Q: What does MACE-MPA-0 (machine-learned potential) give for LaNi3Rh2 [Cmmm]?
A: The ΔE_f is -0.35 eV atom⁻¹.

Task: estimate the r2SCAN result for Ca2PdInN [P4/mmm].
Answer: ΔE_f -0.54 eV atom⁻¹